{"compound": "wurtzite AlN", "space_group": "P63mc", "system": "Be on Al's site next to Ti on Al's site, charge -1, spin 1/2, about Cs symmetry, nucleus: N with 3 Al at 1.87 Å and 1 Ti at 2.14 Å, 2.14 Å from the atom with the most spin", "method": "r2SCAN on HSE06 geometries", "e²Qq/h (¹⁴N) [MHz]": 0.25, "∫(ρ↑ − ρ↓) dV over the atom's Voronoi cell [electrons]": 0.030}